Simulation summary

CaPbSn2S4 (space group P2/m) by r2SCAN+rVV10 → occupation n_3p per S atom 4.8, DOS-weighted average of E − E_VBM over occupied S 3p states -3.65 eV
WPt3 (space group Pmmn) by r2SCAN meta-GGA → occupation n_5d per W atom 4.8, normalized first moment of the occupied W 5d projected density of states about EF -3.73 eV, occupation n_5d per Pt atom 8.9, normalized first moment of the occupied Pt 5d projected density of states about EF -4.17 eV
KGdCdTe3 (space group Cmcm, orthorhombic) by r2SCAN+rVV10 → occupation n_3p per K atom 6.0, DOS-weighted average of E − E_VBM over occupied K 3p states -13.96 eV, occupation n_5d per Gd atom 1.9, occupation n_4f per Gd atom 7.1, DOS-weighted average of E − E_VBM over occupied Gd 4f states -5.22 eV, occupation n_4d per Cd atom 10
ScPt7Ge2 (space group I4/mmm) by r2SCAN meta-GGA → occupation n_4p per Ge atom 2.8, normalized first moment of the occupied Ge 4p projected density of states about EF -5.11 eV
CuSnOS (space group P4/nmm, tetragonal) by r2SCAN+rVV10 → occupation n_3d per Cu atom 9.6, normalized first moment of the occupied Cu 3d projected density of states about EF -2.40 eV, occupation n_5s per Sn atom 1.5, normalized first moment of the occupied Sn 5s projected density of states about EF -4.79 eV, occupation n_5p per Sn atom 1.3, normalized first moment of the occupied Sn 5p projected density of states about EF -3.24 eV
Mn2RuZnN (space group P4/mmm) by r2SCAN meta-GGA → occupation n_3d per Mn atom 5.6, normalized first moment of the occupied Mn 3d projected density of states about EF -3.19 eV, occupation n_4d per Ru atom 7.4, normalized first moment of the occupied Ru 4d projected density of states about EF -2.61 eV, occupation n_3d per Zn atom 10, normalized first moment of the occupied Zn 3d projected density of states about EF -7.52 eV
Y2Pd3AuGe4 (space group P-4m2, tetragonal) by r2SCAN meta-GGA → occupation n_4d per Y atom 2.0, normalized first moment of the occupied Y 4d projected density of states about EF -2.47 eV, occupation n_4d per Pd atom 9.2, normalized first moment of the occupied Pd 4d projected density of states about EF -3.86 eV, occupation n_5d per Au atom 9.6, normalized first moment of the occupied Au 5d projected density of states about EF -5.38 eV
CuAg3Au2 (space group P-1) by r2SCAN meta-GGA → occupation n_3d per Cu atom 9.8, normalized first moment of the occupied Cu 3d projected density of states about EF -2.36 eV, occupation n_4d per Ag atom 9.9, normalized first moment of the occupied Ag 4d projected density of states about EF -4.79 eV, occupation n_5d per Au atom 9.8, normalized first moment of the occupied Au 5d projected density of states about EF -4.46 eV
PdBi4 (space group P4/nbm) by r2SCAN+rVV10 → occupation n_4d per Pd atom 9.3, normalized first moment of the occupied Pd 4d projected density of states about EF -3.44 eV, occupation n_6s per Bi atom 1.9, normalized first moment of the occupied Bi 6s projected density of states about EF -10.94 eV, occupation n_6p per Bi atom 3.0, normalized first moment of the occupied Bi 6p projected density of states about EF -3.05 eV
Ba3InSi (space group C2/m, monoclinic) by r2SCAN meta-GGA → occupation n_5p per Ba atom 6.0, normalized first moment of the occupied Ba 5p projected density of states about EF -14.26 eV, occupation n_5s per In atom 1.7, normalized first moment of the occupied In 5s projected density of states about EF -4.90 eV, occupation n_5p per In atom 3.0, normalized first moment of the occupied In 5p projected density of states about EF -0.80 eV
Gd7Pd3 (space group P63mc, hexagonal) by r2SCAN meta-GGA → occupation n_5d per Gd atom 2.1, normalized first moment of the occupied Gd 5d projected density of states about EF -1.65 eV, occupation n_4f per Gd atom 7.0, normalized first moment of the occupied Gd 4f projected density of states about EF -5.73 eV, occupation n_4d per Pd atom 9.2, normalized first moment of the occupied Pd 4d projected density of states about EF -3.67 eV
C18H14Cl2N2Zn (space group P-1) by r2SCAN+rVV10 → occupation n_2p per C atom 2.8, DOS-weighted average of E − E_VBM over occupied C 2p states -4.57 eV, occupation n_3p per Cl atom 5.7, DOS-weighted average of E − E_VBM over occupied Cl 3p states -1.04 eV
Zr4PtGa (space group P4/mcc, tetragonal) by r2SCAN meta-GGA → occupation n_4d per Zr atom 3.0, normalized first moment of the occupied Zr 4d projected density of states about EF -1.36 eV, occupation n_5d per Pt atom 8.8, normalized first moment of the occupied Pt 5d projected density of states about EF -4.18 eV, occupation n_4s per Ga atom 1.1, normalized first moment of the occupied Ga 4s projected density of states about EF -6.43 eV
Ru5GaGe4 (space group P4/mmm, tetragonal) by r2SCAN meta-GGA → occupation n_4s per Ge atom 1.3, normalized first moment of the occupied Ge 4s projected density of states about EF -9.85 eV, occupation n_4p per Ge atom 2.5, normalized first moment of the occupied Ge 4p projected density of states about EF -4.82 eV
yttrium hexacyanocobaltate (space group P63/mmc, hexagonal) by r2SCAN meta-GGA → occupation n_2p per N atom 3.6, DOS-weighted average of E − E_VBM over occupied N 2p states -2.29 eV
LaYGa3 (space group Cmcm, orthorhombic) by r2SCAN meta-GGA → occupation n_4s per Ga atom 1.0, normalized first moment of the occupied Ga 4s projected density of states about EF -6.44 eV, occupation n_4p per Ga atom 2.3, normalized first moment of the occupied Ga 4p projected density of states about EF -2.10 eV
CePd5Al2 (space group I4/mmm, tetragonal) by r2SCAN meta-GGA → occupation n_5d per Ce atom 2.2, normalized first moment of the occupied Ce 5d projected density of states about EF -3.04 eV, occupation n_4f per Ce atom 1.1, normalized first moment of the occupied Ce 4f projected density of states about EF -0.63 eV, occupation n_4d per Pd atom 9.3, normalized first moment of the occupied Pd 4d projected density of states about EF -3.51 eV
Ba2TeO5 (space group C2, monoclinic) by r2SCAN meta-GGA → occupation n_2p per O atom 5.2, DOS-weighted average of E − E_VBM over occupied O 2p states -1.77 eV
Li3Pb2NpSe6 (space group C2/m, monoclinic) by r2SCAN+rVV10 → occupation n_6s per Pb atom 1.9, normalized first moment of the occupied Pb 6s projected density of states about EF -6.93 eV, occupation n_6p per Pb atom 1.6, occupation n_6d per Np atom 2.3, occupation n_5f per Np atom 3.9, normalized first moment of the occupied Np 5f projected density of states about EF -0.95 eV
Fr2K5O2Cl3 (space group I4/mmm, tetragonal) by r2SCAN+rVV10 → occupation n_3p per K atom 6.0, DOS-weighted average of E − E_VBM over occupied K 3p states -13.80 eV, occupation n_2p per O atom 5.4, DOS-weighted average of E − E_VBM over occupied O 2p states -0.46 eV, occupation n_3p per Cl atom 5.8, DOS-weighted average of E − E_VBM over occupied Cl 3p states -4.05 eV
K2NaUTe4 (space group P2/m, monoclinic) by r2SCAN+rVV10 → occupation n_3p per K atom 6.0, DOS-weighted average of E − E_VBM over occupied K 3p states -13.65 eV, occupation n_6d per U atom 2.6, occupation n_5f per U atom 2.9, DOS-weighted average of E − E_VBM over occupied U 5f states -0.76 eV, occupation n_5s per Te atom 1.7
YbCuBi (space group P63/mmc) by r2SCAN meta-GGA → occupation n_5d per Yb atom 1.8, occupation n_4f per Yb atom 13.9, normalized first moment of the occupied Yb 4f projected density of states about EF -0.30 eV, occupation n_3d per Cu atom 9.8, normalized first moment of the occupied Cu 3d projected density of states about EF -3.45 eV, occupation n_6s per Bi atom 1.5
Ag2HgF6 (space group P-1) by r2SCAN+rVV10 → occupation n_4d per Ag atom 9.3, DOS-weighted average of E − E_VBM over occupied Ag 4d states -2.47 eV, occupation n_5d per Hg atom 9.9, DOS-weighted average of E − E_VBM over occupied Hg 5d states -4.54 eV, occupation n_2p per F atom 5.7, DOS-weighted average of E − E_VBM over occupied F 2p states -3.42 eV
BaSrEuBiO6 (space group P-1) by r2SCAN meta-GGA → occupation n_5p per Ba atom 5.9, DOS-weighted average of E − E_VBM over occupied Ba 5p states -11.05 eV, occupation n_5d per Eu atom 1.3, DOS-weighted average of E − E_VBM over occupied Eu 5d states -2.79 eV, occupation n_4f per Eu atom 6.2, DOS-weighted average of E − E_VBM over occupied Eu 4f states -0.98 eV
Sr2AgGe2 (space group C2/m, monoclinic) by r2SCAN meta-GGA → occupation n_4d per Ag atom 9.8, normalized first moment of the occupied Ag 4d projected density of states about EF -5.01 eV, occupation n_4s per Ge atom 1.6, normalized first moment of the occupied Ge 4s projected density of states about EF -8.12 eV, occupation n_4p per Ge atom 3.6, normalized first moment of the occupied Ge 4p projected density of states about EF -1.85 eV
Zn4MnTe5 (space group Cm) by r2SCAN+rVV10 → occupation n_5p per Te atom 5.0, DOS-weighted average of E − E_VBM over occupied Te 5p states -2.42 eV
Rb2VOF5 (space group I4mm, tetragonal) by r2SCAN meta-GGA → occupation n_2p per F atom 5.6, DOS-weighted average of E − E_VBM over occupied F 2p states -1.74 eV
CaCuSbSe3 (space group P21/m, monoclinic) by r2SCAN meta-GGA → occupation n_3d per Cu atom 9.8, DOS-weighted average of E − E_VBM over occupied Cu 3d states -2.09 eV, occupation n_5s per Sb atom 2.0, DOS-weighted average of E − E_VBM over occupied Sb 5s states -8.77 eV, occupation n_5p per Sb atom 2.4, occupation n_4p per Se atom 4.9
Sc6As2P3S (space group C2/m, monoclinic) by r2SCAN meta-GGA → occupation n_3d per Sc atom 1.8, normalized first moment of the occupied Sc 3d projected density of states about EF -3.14 eV, occupation n_4s per As atom 1.6, normalized first moment of the occupied As 4s projected density of states about EF -11.08 eV, occupation n_4p per As atom 4.1, normalized first moment of the occupied As 4p projected density of states about EF -2.94 eV
La14Co3Pt6 (space group P3m1, trigonal) by r2SCAN meta-GGA → occupation n_5d per La atom 2.2, normalized first moment of the occupied La 5d projected density of states about EF -1.90 eV, occupation n_4f per La atom 0.2, normalized first moment of the occupied La 4f projected density of states about EF -1.86 eV, occupation n_3d per Co atom 8.0, normalized first moment of the occupied Co 3d projected density of states about EF -1.51 eV
Nb(AsF6)F4 (space group P-1, triclinic) by r2SCAN+rVV10 → occupation n_4d per Nb atom 2.2, DOS-weighted average of E − E_VBM over occupied Nb 4d states -3.23 eV, occupation n_4s per As atom 0.6, DOS-weighted average of E − E_VBM over occupied As 4s states -8.42 eV, occupation n_4p per As atom 0.9, DOS-weighted average of E − E_VBM over occupied As 4p states -4.59 eV
InGa14Sn (space group Amm2) by r2SCAN meta-GGA → occupation n_5s per In atom 1.1, normalized first moment of the occupied In 5s projected density of states about EF -4.90 eV, occupation n_5p per In atom 1.6, normalized first moment of the occupied In 5p projected density of states about EF -3.85 eV, occupation n_4s per Ga atom 1.1, normalized first moment of the occupied Ga 4s projected density of states about EF -5.86 eV